DFT results

1. CdGa4Sb4Te (R3m, rhombohedral): SOGGA volume 29.2 Å3/atom
2. Cu2CdGeSe2S2 (P1, triclinic): MACE-MPA-0 (machine-learned potential) volume 22.2 Å3/atom